{"compound": "MnOF", "space_group": "R-3m", "method": "r²SCAN+U", "in-plane (ab) electron effective mass [m0]": 0.60, "conduction-band effective mass along c [m0]": 26}